Cl diffusion along the coincidence interface of Mo(110) with N-terminated WC-type TaN(0001), 15:14 supercell match, relative rotation 0.4°, with the strain (1.4% and -0.7%) applied to TaN by DFT-r2SCAN (remark: this method missed its lab check; an idealized interface) => Cl_Mo–V_Mo pair migration barrier along [-111] 3.60 eV, Cl_Mo–V_Mo pair migration barrier along [1-12] 2.01 eV, Cl interstitial(cy) migration barrier along [-111] 2.88 eV, Cl interstitial(cy) migration barrier along [1-12] 1.83 eV